Simulation summary

[r²SCAN] amorphous In-Ga-Zn oxide (In:Ga:Zn = 2:1:1), Ga atom (bonded to 4 O; 3.74 Å from the defect) at an O vacancy holding one H (charge -1; as H on metal; the missing O was bonded to 1 Ga and 2 Zn; nearest metals Zn at 1.6 Å, Ga at 1.6 Å, Zn at 2.6 Å, Zn at 2.7 Å and Zn at 3.4 Å) (remark: such values missed their lab check; a learned potential made the glass; it may ionize in a larger cell; metals trap two of the electrons, and in HSE06 such forms are almost never as stable as charge +1): NQCC C_Q for Ga-71 = -9.0 MHz, asymmetry ηQ of the quadrupole coupling tensor = 0.46
[r²SCAN] amorphous indium gallium zinc oxide with an atomic ratio of In:Ga:Zn = 2:3:1, O atom (neighbours Ga at 1.92 Å (which has 3 O), Zn at 1.93 Å (4 O), In at 2.17 Å (6 O), In at 2.50 Å (4 O); 2.44 Å from the defect) at an O vacancy holding one H (charge -1; as H on metal; the missing O was bonded to 2 In and 2 Ga; nearest metals In at 1.6 Å, In at 2.1 Å, Ga at 2.2 Å, Ga at 2.3 Å and Zn at 3.4 Å) (remark: such values missed their lab check; a learned potential made the glass; metals trap two of the electrons, and in HSE06 such forms are almost never as stable as charge +1): C_Q(¹⁷O) = -2.65 MHz, asymmetry ηQ of the quadrupole coupling tensor = 0.83
[r²SCAN] amorphous oxide of Ga and Zn in the atomic ratio 1:2, Ga atom (bonded to 4 O; 3.40 Å from the defect) at interstitial H (charge -1; as a hydroxyl; nearest metals Zn at 2.4 Å, Zn at 2.4 Å, Zn at 2.7 Å, Zn at 2.9 Å and Ga at 3.3 Å) (remark: such values missed their lab check; a learned potential made the glass; metals trap two of the electrons, and in HSE06 such forms are almost never as stable as charge +1; includes a lasting rearrangement of the glass): NQCC C_Q for Ga-71 = -8.9 MHz, asymmetry ηQ of the quadrupole coupling tensor = 0.88
[binary-encounter-Bethe (BEB) theory on G0W0 levels//ωB97X-D3(BJ)] gaseous V(CF3)Cl3, name: trichloro(trifluoromethyl)vanadium (remark: not checked against measurements): Maxwellian EII rate coefficient at kT_e = 2 eV = 1.9e-16 m³/s, Maxwellian EII rate coefficient at kT_e = 3 eV = 2.1e-15 m³/s, Maxwellian EII rate coefficient at kT_e = 5 eV = 1.7e-14 m³/s, Maxwellian EII rate coefficient at kT_e = 10 eV = 1e-13 m³/s
[ωB97X-D3(BJ)] gas-phase abstraction Ru(Me-amd)2(CO)2 + CH3 → Ru(CH3NC(CH3)NCH2)(Me-amd)(CO)2 + CH4, Me-amd: N,N'-dimethylacetamidinate: entropy of the doublet transition state relative to the separated reactants at 298 K and 1 bar = -141.8 J/(mol K), ZPVE term in the enthalpy barrier for the doublet channel with respect to infinitely separated reactants = -1.3 kJ/mol
[HSE] GaP, cadmium–cadmium defect pair (Cd(Ga)–Cd(Ga)), charge -1, spin 1/2, about C2v symmetry, nucleus: P with 4 Ga at 2.36 to 2.37 Å, 7.72 Å from the atom with the most spin, mean of 2 alike: net unpaired spin inside the atomic Voronoi polyhedron = 0.026 electrons, site-projected net spin of s character (PAW sphere) = 0.001 electrons, site-projected net spin of p character (PAW sphere) = 0.017 electrons
[r2SCAN on r2SCAN+rVV10 geometries] α-cristobalite SiO2(101) surface with 4.9 single silanol groups per nm², surface O atom (bonded to Si, and to Sb of the adsorbate; 0.3 Å below the adsorbate-free surface's top heavy atom) beside the adsorbed product of the step O-Sb(OEt)2* + H → O-Sb(OEt)* + EtOH (earlier: Sb(OEt)3 binds at O-H and loses OEt as EtOH), areal coverage of 0.61 per square nanometer (remark: the product may have lower forms): ground-state partial charge on O from Bader analysis = -1.47 e
[HSE06 on r2SCAN geometries] amorphous oxide of Ga and Zn in the atomic ratio 1:1, O atom (bonded to 1 Ga and 3 Zn; 3.08 Å from the defect) at interstitial H (charge +1; as a hydroxyl; nearest metals Zn at 2.4 Å, Zn at 2.4 Å, Zn at 2.4 Å, Zn at 2.7 Å and Ga at 2.7 Å) (remark: such values missed their lab check; a learned potential made the glass; the sign means little, as η is near 1): C_Q(¹⁷O) = -2.98 MHz
[LAK on r2SCAN geometries] amorphous indium gallium zinc oxide with an atomic ratio of In:Ga:Zn = 1:3:6, H atom (neighbours Ga at 1.59 Å (which has 3 O), Ga at 2.09 Å (3 O); nearest O at 2.56 and 2.56 Å) at an O vacancy holding one H (charge 0; as H on metal; the missing O was bonded to 2 Ga and 2 Zn; nearest metals Ga at 1.8 Å, Ga at 2.1 Å, Zn at 2.5 Å, Zn at 2.9 Å and Zn at 2.9 Å) (remark: not checked against measurements; a learned potential made the glass; this form is never the stable one in HSE06): isotropic part of the ¹H hyperfine tensor = 22.5 MHz, smallest-magnitude principal value of the ¹H hyperfine tensor = 17.4 MHz, A_mid(¹H) (hyperfine principal value of intermediate magnitude) = 18.2 MHz, A_max(¹H) (hyperfine principal value of largest magnitude) = 32.0 MHz
[r²SCAN] amorphous oxide of Ga and Zn in the atomic ratio 5:1, O atom (bonded to 4 Ga; to 3 Ga without the defect; 2.53 Å from the defect) at an O vacancy holding two H (charge 0; as two H on metals; the missing O was bonded to 3 Ga; nearest metals Ga at 1.8 Å, Ga at 2.1 Å, Ga at 2.2 Å, Ga at 3.1 Å and Zn at 3.4 Å) (remark: such values missed their lab check; a learned potential made the glass; the sign means little, as η is near 1): C_Q(¹⁷O) = -1.61 MHz, asymmetry ηQ of the quadrupole coupling tensor = 0.93
[GGA-PBEsol] adsorbed manganese cluster of 5 atoms on clean TiC(100), lowest-energy geometry found, no chemical reaction with the support (remark: the same calculation in r2SCAN+rVV10 missed its lab check): per-atom dissociation energy of the supported cluster into isolated adatoms = 1.05 eV, reaction energy for cluster(N) → cluster(N−1) + isolated adatom, all adsorbed = 1.00 eV, per-atom atomisation energy of the adsorbed cluster into gas-phase atoms, leaving the clean slab = 3.51 eV, ΔE of fission into supported clusters of size 3 and 2 = 2.13 eV
[r²SCAN] sinoite (N2OSi2), nitrogen–nitrogen defect pair (N(O)–N(O)), charge state +2 (remark: such values missed their lab check): initial-state chemical shift of the N 1s binding energy with respect to the defect-free host, averaged over 2 atoms located 3.6 Å from the center of the defect = 1.65 eV, initial-state ΔBE(O 1s) vs. defect-free crystal (single atom at r = 3.9 Å from defect center) = 1.20 eV, initial-state chemical shift of the N 1s binding energy with respect to the defect-free host, averaged over 2 atoms located 4.0 Å from the center of the defect = 1.62 eV
[HSE06 ΔSCF on r2SCAN+rVV10 geometries] β-Si3N4(0001) (6.0 OH/nm², 6.0 NH/nm²), Ga atom (bonded to 3 C, and to O of the surface) of intact adsorbed GaMe3, areal coverage of 0.67 per square nanometer (remark: its lab check passed, but had no case like this; the surface is metastable, as it has a lower form; its calibration, in a metal, may not carry over): Ga 2p3/2 binding energy (referenced to the vacuum level of the adsorbate-free surface, calibrated to one measured line) = 1121.99 eV
[r2SCAN ΔSCF on r2SCAN+rVV10 geometries] hydroxylated β-Ga2O3(010), with 5.8 terminal OH and 5.8 bridging OH per nm², Ga atom (in C4H10GaO; bonded to O and C, and to 2 O of the surface) of the adsorbed product of the step O-GaEt2* + N2O → O-GaEt(OEt)* + N2 (earlier: GaEt3 binds at O-H and loses Et as C2H6), coverage 0.73 per nm² (remark: its lab check passed, but had no case like this; the product may have lower forms): Ga 2p3/2 binding energy shift relative to the substrate peak = 0.43 eV, Ga 2p3/2 XPS shift due to initial-state effects, measured from the substrate's own peak = 0.53 eV, core-hole screening contribution to the Ga 2p3/2 BE shift relative to the substrate signal = -0.10 eV
[r²SCAN] amorphous oxide of In and Zn in the atomic ratio 1:1, O atom (bonded to 2 In and 2 Zn; 2.68 Å from the defect) at interstitial H (charge -1; as a hydroxyl; nearest metals Zn at 2.3 Å, In at 2.5 Å, Zn at 2.5 Å, Zn at 2.7 Å and In at 3.0 Å) (remark: such values missed their lab check; a learned potential made the glass; it may ionize in a larger cell; metals trap two of the electrons, and in HSE06 such forms are almost never as stable as charge +1; includes a lasting rearrangement of the glass): C_Q(¹⁷O) = 2.48 MHz, asymmetry ηQ of the quadrupole coupling tensor = 0.68
[rev-vdW-DF2] clean iridium (111) surface, ordered monolayer of the phosphonic acid C7H9O3P (R-PO(OH)2 → RPO3H* + ½ H2, R = benzyl), 5.24 × 10¹⁴ molecules/cm², 2 per cell (remark: this kind of calculation missed its lab check; such changes were mostly too negative): work function change upon coating = -2.31 eV
[HISS] a Si vacancy near the interface of Si2N2O on Si(001), 9.0 Å into the Si from interface 2, at a site bonded to 4 Si (remark: one site in one model; a nearby site is lower; a lower state of another sort isn't counted; the defect moves or rebonds away from this site; a broken-symmetry spin state; the same calculation in HSE06 missed its lab check): effective correlation energy U for defect charge q = 0 = 0.76 eV
[r²SCAN] In2O3 (amorphous), In atom (bonded to 5 O; 3.20 Å from the defect) at an O vacancy (charge +2; the missing O was bonded to 3 In; nearest metals In at 2.2 Å, In at 2.3 Å, In at 2.4 Å, In at 3.1 Å and In at 3.2 Å) (remark: such values missed their lab check, which had only other elements; a learned potential made the glass): ¹¹⁵In NQCC (C_Q) = -288 MHz, asymmetry ηQ of the quadrupole coupling tensor = 0.41
[r²SCAN] Si2W (I4/mmm), solute Sb atoms, chemical potentials bounded by the elemental phases or spontaneous vacancy formation, competing compounds not considered (remark: not checked against measurements; may not be converged with the cell's size; this route is in doubt): activation energy for interstitial diffusion at equilibrium under W-rich conditions, referenced to the most stable site = 9.71 eV, activation energy for interstitial diffusion at equilibrium under Si-rich conditions, referenced to the most stable site = 9.25 eV
[PBEsol ΔSCF on r2SCAN+rVV10 geometries] bare Pd(111) surface, Si atom (bonded to 2 N and 2 C) of intact adsorbed SiMe2(NMe2)2, areal coverage of 0.95 per square nanometer (remark: its lab check passed, but had no case like this): BE(Si 2p3/2) relative to the Fermi edge with single-line experimental calibration = 101.34 eV
[RPBE] one adsorbed Nb atom on an Fe(100) substrate (remark: the same calculation in r2SCAN+rVV10 missed its lab check on metal adatoms; functionals disagree on its spin): adsorption energy relative to the free atom (negative = bound) = -5.537 eV
[HSE06 on r2SCAN geometries] amorphous indium gallium zinc oxide with an atomic ratio of In:Ga:Zn = 1:4:1, Zn atom (bonded to 4 O at 1.94 to 2.10 Å), quenched, defect-free, sample ID 8 (remark: such values missed their lab check; a learned potential made the glass): ⁶⁷Zn quadrupole coupling constant (C_Q) = 22.4 MHz
[ωB97X-D3(BJ)] an intermediate of the gas-phase ligand exchange CoCl2 + AlH(CH3)2 → CoHCl + Al(CH3)2Cl, quartet, with both the old and the new bonds: ΔS with respect to the free reactants at 298 K and 1 bar = -143.4 J/(mol K), length of the extra cobalt-aluminum bond connecting the two reaction partners = 2.74 Å, MBO(Co–Al) for the additional bond between reactants 1 and 2 = 0.24, net Hirshfeld charge on the first reactant moiety = 0.01 e, net spin population on the first reactant fragment = 2.90
[r2SCAN+rVV10] bare Ru(0001), band of the umbrella of CH3 bonded to three Ru (one mode per cell) at the reacting site after the step GaMe3 → GaMe2* + Me*, 1.0 nm² cell (remark: such values missed their lab check in r2SCAN+rVV10; the product may have lower forms): harmonic frequency = 1183 cm-1, harmonic wavenumber with deuterium substituted for hydrogen = 889 cm-1
[PBE0-D3(BJ)/SMD//B3LYP-D4] Ge–Ge bond rupture on OH⁻ attack in aqueous medium (germanium represented by the cluster Ge(GeH3)(OH)2–GeH3), 2 additional explicit water molecules, 1 M etchant, associative mechanism (remark: this method missed its lab check): relative Gibbs energy of the pre-reactive complex (25 °C, separated reactants as zero) = -6.1 kJ/mol, ΔG‡(TS1) vs. separated reactants (Ge–O formation, 25 °C) = 29.1 kJ/mol, free energy of intermediate 1 (adduct) at 25 °C with respect to the separated reactants = 23.5 kJ/mol, Gibbs free energy of TS2 (Ge–Ge bond cleavage) relative to the separated reactants at 25 °C = 45.3 kJ/mol, Gibbs free energy of the second intermediate (bond cleaved, new group on the central atom) relative to the separated reactants at 25 °C = 44.6 kJ/mol, Gibbs free energy of TS3 (H transfer) relative to the separated reactants at 25 °C = 57.2 kJ/mol
[PBEsol on r2SCAN geometries] TiAlN2 (I41/amd), Os on N's site, an ordered alloy (remark: not checked against measurements): E_sol(Os) vs. bulk Os and N2 = 10.24 eV
[TASK on r2SCAN geometries] InGaZnO4 (R3m) containing 1.4×10²¹ cm⁻³ of Ce_In defects (11.1% of In sites), crystalline, separate Ga and Zn layers, periodic dopants (q = 0), undoped r2SCAN cell, w/o SOC (remark: not checked against measurements; dopant states pin the Fermi level, so the carrier count is an estimate): Fermi level relative to the conduction band minimum in the rigid-band model of the undoped host with the same number of electrons = 0.655 eV, density of states at EF with the host bands unperturbed and EF shifted to give the same electron concentration = 1.1e+21 per eV per cm³
[LAK on r2SCAN geometries] amorphous indium gallium zinc oxide with an atomic ratio of In:Ga:Zn = 1:1:4, Zn atom (bonded to 4 O; 3.88 Å from the defect) at an O vacancy (charge 0; the missing O was bonded to 4 Zn; nearest metals Zn at 1.6 Å, Zn at 1.9 Å, Zn at 1.9 Å, Zn at 3.0 Å and In at 3.6 Å) (remark: such values missed their lab check; a learned potential made the glass; the sign means little, as η is near 1): ⁶⁷Zn quadrupole coupling constant (C_Q) = 17.6 MHz
[LC-ωPBE-D3(BJ)/SMD//B3LYP-D4] OH⁻ attack on a Ge(SiH3)(OH)2-SiH3 cluster representing SiGe with Ge–Si bond rupture in aqueous medium, 2 additional explicit water molecules, 1 M etchant, associative mechanism (remark: this method missed its lab check): G(product complex) − G(separated reactants) at 25 °C = -23.0 kJ/mol
[ωB97M-V/C-PCM//B3LYP-D4] aqueous-phase scission of the indium–arsenic bond in In(OH)2(H2O)-AsH2 (a molecular model for InAs) by HF, with 4 extra explicit water molecules and 1 M etchant, route where the new group first attaches to the metal (remark: this method missed its lab check; the change with temperature is unreliable; the metal has fewer neighbors than in many solids, so may react far more easily than its film; the metal may hold too few waters; ωB97M-V's barriers on metals are below measured ones): log10 k (Eyring, per bond, k in s⁻¹, 80 °C, 1 M etchant) = -3.0
[RPBE//rev-vdW-DF2] bond scission CH3CH(CH3)OH* → CH3C(CH3)OH* + H* on Mo(110) bearing 1.1 coadsorbed toluene per nm², in-plane cell area 1.75 nm²: energy barrier for the surface reaction from the adsorbed initial state = 1.16 eV
[r2SCAN+rVV10] Ti_6 cluster on the clean m-HfO2(-111) surface, lowest-energy geometry found, no chemical reaction with the support (remark: this method missed its lab check; rests on an intact structure that is metastable against reacting with the surface): per-atom dissociation energy of the supported cluster into isolated adatoms = 1.03 eV, reaction energy for cluster(N) → cluster(N−1) + isolated adatom, all adsorbed = 1.80 eV, formation energy per atom with respect to bulk metal = 1.06 eV, per-atom atomisation energy of the adsorbed cluster into gas-phase atoms, leaving the clean slab = 3.82 eV, ΔE of fission into supported clusters of size 4 and 2 = 2.01 eV, ΔE of fission into supported clusters of size 3 and 3 = 1.76 eV